We ran r2SCAN ΔSCF on r2SCAN+rVV10 geometries on a Hf atom (bonded to 4 O, and to 2 O of the surface) of intact adsorbed Hf(OiPr)4 on surface-hydroxylated m-HfO2(-111) (2.3 OH_t and 2.3 OH_br per nm²) (coverage = 0.57/nm2) (remark: its lab check passed, but had no case like this; less sure for a transition metal in a compound) and found that its core-level Hf 4f7/2 binding-energy shift (relative to the substrate's own line) is -0.23 eV, its initial-state part of the Hf 4f7/2 shift (relative to the substrate's own line) is -0.52 eV and its final-state (screening) part of the Hf 4f7/2 shift (relative to the substrate's own line) is 0.29 eV.
We ran HSE06 ΔSCF on r2SCAN+rVV10 geometries on a Hf atom (in C6H18HfN3; bonded to 3 N, and to 2 O of the surface) of the adsorbed product of the step O-H* + Hf(NMe2)4 → O-Hf(NMe2)3* + HNMe2 on hydroxylated wurtzite ZnO(10-10) with 3.0 terminal OH, 3.0 bridging OH and 3.0 H2O per nm² (coverage = 0.75/nm2) (remark: not checked against measurements; the product may have lower forms; less sure for a transition metal in a compound) and found that its core-level Hf 4f7/2 binding-energy shift (relative to Hf bonded to 4 N in gaseous Hf(NMe2)4) is -0.23 eV.
We ran HSE06 ΔSCF on r2SCAN+rVV10 geometries on a Hf atom (bonded to 4 Cl, and to 2 O of the surface) of intact adsorbed HfCl4 on a-SiO2 carrying 2.1 trimethylsilyloxy groups and 2.1 OH per square nanometre (coverage = 0.69/nm2) (remark: not checked against measurements; one small patch, and a learned potential made the glass; the surface is metastable, as it has a lower form; less sure for a transition metal in a compound) and found that its core-level Hf 4f7/2 binding-energy shift (relative to Hf bonded to 4 Cl in gaseous HfCl4) is -2.10 eV.